r2SCAN predicts that a (3-1-21) slab of MgZnSiO4 in R3 has a surface energy of 1.39 J/m².
r2SCAN gives GdReCo in Imma a net moment of 1.84 μB per atom.
PBEsol gives In2Ti9N8 in P-3m1 a shear modulus of 121 GPa and a Young's modulus of 307 GPa.
r2SCAN predicts that BaNb3O6 in P6_322 has a bulk modulus of 126 GPa.
linear response in r2SCAN gives NiAl8Ge in P4/mmm (spin-orbit: if heavy) an electron-phonon coupling λ of 0.49.
r2SCAN+rVV10 predicts that Mg4HgTe5 in P6_3mc has an energy of formation of -0.85 eV per atom.
r2SCAN predicts that Ge9O3N10 in P63/m has a volume of 15.4 Å³ per atom.
r2SCAN+U, with independent particles gives Ni4Nb2O9 in P-3c1 (gap: own, wavelength: 193, period: 100, width: 30, height: 150) a film's refractive index n at 193 nm of 2.06 and a film's extinction coefficient k at 193 nm of 0.99.
r2SCAN predicts that YMg7Zr2 in P-6m2 has a highest vibration at Γ, without the longitudinal shift of 267 cm⁻¹, a lowest optical vibration of 30 cm⁻¹ and a frequency of Y in step with its own copies of 68 cm⁻¹.
HISS gives SiBCP in R3m a computed band gap by HISS of 1.91 eV and a computed excess of the least direct gap over the band gap by HISS of 2.01 eV.
r2SCANh predicts that rhombohedral BiAlO3 in R3c has an electronic permittivity of 5.15, a lowest optical vibration at Γ of 72 cm⁻¹ and a highest vibration at Γ, with the longitudinal shift of 760 cm⁻¹.
r2SCAN predicts that Ag2ZnSnS4 in I-4 has a bulk modulus of 62 GPa.